At the GGA-PBEsol level, Zr2Pt (space group Immm, no. 71) shows a speed of sound (shear waves, polycrystal) of 2.378 km/s and a ΘD (elastic) of 295.3 K. At the HISS level, Sr2EuAl (space group P4mm) shows a speed of sound (shear waves, polycrystal) of 1.969 km/s and a ΘD (elastic) of 185.6 K. According to MACE-MPA-0 (machine-learned potential), Hf3Co6AlIn2 (space group Immm, no. 71) has a speed of sound (shear waves, polycrystal) of 2.704 km/s and a ΘD (elastic) of 368.1 K. At the GGA-PBEsol level, Zn5SSe3Te (space group Imm2, no. 44) shows a speed of sound (shear waves, polycrystal) of 2.320 km/s and a ΘD (elastic) of 272.5 K. At the PET-OMAD-S (machine-learned potential) level, SnSi9 (space group Imm2) shows a speed of sound (shear waves, polycrystal) of 3.846 km/s and a ΘD (elastic) of 460.5 K. According to HSE, Ba2CaMgN8 (space group C2, no. 5) has a speed of sound (shear waves, polycrystal) of 1.629 km/s and a ΘD (elastic) of 215.1 K. According to GGA-PBEsol, Ga3Al2BN6 (space group P3m1, no. 156) has a speed of sound (shear waves, polycrystal) of 3.788 km/s and a ΘD (elastic) of 584.9 K. According to rVV10, Eu4AgAs (space group Cmmm, no. 65) has a speed of sound (shear waves, polycrystal) of 1.556 km/s and a ΘD (elastic) of 163.4 K. According to GGA-PBEsol, Fr4ZnAsP (space group R3m, no. 160) has a speed of sound (shear waves, polycrystal) of 1.067 km/s and a ΘD (elastic) of 100.4 K. At the HISS level, SnSi2Ge2O9 (space group C2, no. 5) shows a speed of sound (shear waves, polycrystal) of 3.379 km/s and a ΘD (elastic) of 492.4 K. At the GGA-PBEsol level, BaCoNiP2 (space group I-4m2, no. 119) shows a speed of sound (shear waves, polycrystal) of 2.614 km/s and a ΘD (elastic) of 335.2 K. At the GGA-PBEsol level, Pt4I3Br5 (space group P1, no. 1) shows a speed of sound (shear waves, polycrystal) of 0.962 km/s and a ΘD (elastic) of 102.8 K. According to GGA-PBEsol, Zn2CdC3N6 (space group C2/m) has a speed of sound (shear waves, polycrystal) of 2.616 km/s and a ΘD (elastic) of 392.0 K. At the PET-OMAD-S (machine-learned potential) level, MoWNi8 (space group P4/m, no. 83) shows a speed of sound (shear waves, polycrystal) of 2.935 km/s and a ΘD (elastic) of 436.6 K. According to r²SCAN, AlInN2 (space group Pmc2_1, no. 26) has a speed of sound (shear waves, polycrystal) of 3.949 km/s and a ΘD (elastic) of 560.8 K. At the GGA-PBEsol level, CdZn3SeTe3 (space group Pmm2, no. 25) shows a speed of sound (shear waves, polycrystal) of 1.946 km/s and a ΘD (elastic) of 213.6 K. At the PET-OMAD-S (machine-learned potential) level, Sc2PS (space group P4/mmm, no. 123) shows a speed of sound (shear waves, polycrystal) of 4.210 km/s and a ΘD (elastic) of 535.1 K. At the PET-MAD-S 1.6 (machine-learned potential) level, Pt3Pd3Ag3In2Ga (space group Cmm2, no. 35) shows a speed of sound (shear waves, polycrystal) of 1.830 km/s and a ΘD (elastic) of 241.2 K. According to PET-OMat-S (machine-learned potential), Fe6In5Pb (space group Immm, no. 71) has a speed of sound (shear waves, polycrystal) of 2.056 km/s and a ΘD (elastic) of 258.7 K. At the GGA-PBEsol level, MgPb4Te4Se (space group C2/m) shows a speed of sound (shear waves, polycrystal) of 1.796 km/s and a ΘD (elastic) of 189.9 K. At the LDA level, La3Y (space group Pm-3m) shows a speed of sound (shear waves, polycrystal) of 1.778 km/s and a ΘD (elastic) of 185.4 K. Measurements on La0.75Y0.25 (alloy, dhcp, P63/mmc) find a Debye temperature of 170 K. According to GGA-PBEsol, K3RbBeP2 (space group R3m, no. 160) has a speed of sound (shear waves, polycrystal) of 2.099 km/s and a ΘD (elastic) of 219.2 K. At the GGA-PBEsol level, CsLiTeBr5Cl (space group P1) shows a speed of sound (shear waves, polycrystal) of 1.124 km/s and a ΘD (elastic) of 112.7 K. According to GGA-PBEsol, Fe3PbGe2 (space group P-6m2) has a speed of sound (shear waves, polycrystal) of 2.356 km/s and a ΘD (elastic) of 315.3 K. At the PET-OMat-S (machine-learned potential) level, Pd6FeCoAg4 (space group I4/mmm, no. 139) (remark: not the ground state) shows a speed of sound (shear waves, polycrystal) of 2.054 km/s and a ΘD (elastic) of 275.6 K. At the PET-OMat-S (machine-learned potential) level, Be4Te3O (space group P-43m, no. 215) shows a speed of sound (shear waves, polycrystal) of 3.204 km/s and a ΘD (elastic) of 403.9 K. According to GGA-PBEsol, Ca2WS5 (space group C2) has a speed of sound (shear waves, polycrystal) of 1.560 km/s and a ΘD (elastic) of 178.0 K. According to PET-OMat-S (machine-learned potential), ZnHg3Se2STe (space group Pm, no. 6) has a speed of sound (shear waves, polycrystal) of 1.427 km/s and a ΘD (elastic) of 154.9 K. At the GGA-PBEsol level, Rb2KInIBr3 (space group Pm) shows a speed of sound (shear waves, polycrystal) of 1.336 km/s and a ΘD (elastic) of 130.9 K. At the HSE level, EuRhGa (space group P4/nmm, no. 129) shows a speed of sound (shear waves, polycrystal) of 1.945 km/s and a ΘD (elastic) of 224.6 K. At the HSE level, Y4Ir2AgAuC2 (space group I4/mmm, no. 139) shows a speed of sound (shear waves, polycrystal) of 2.686 km/s and a ΘD (elastic) of 332.2 K. At the GGA-PBEsol level, Sr2BiTaO6 (space group C2/m) shows a speed of sound (shear waves, polycrystal) of 2.631 km/s and a ΘD (elastic) of 359.4 K.